At the r2SCAN level, an O atom (bonded to 1 In, 1 Ga and 1 Zn; 2.38 Å from the defect) at interstitial H (charge -1; as H on metal; nearest metals Ga at 1.6 Å, Ga at 2.2 Å, In at 2.2 Å, Ga at 2.8 Å and Zn at 3.0 Å) in a-InGaZnO4 model prepared by cooling at 270 K/ps (remark: not checked against measurements; a learned potential made the glass; usually not the lowest form at this charge; without the cell's charged background, about 0.2 eV higher per unit of positive charge; with the core hole its sign may differ) shows an initial-state O 1s binding-energy shift (relative to its element's mean in the defect-free film) of 0.07 eV and an initial-state O 1s binding-energy shift (relative to the same atom without the defect) of 0.01 eV.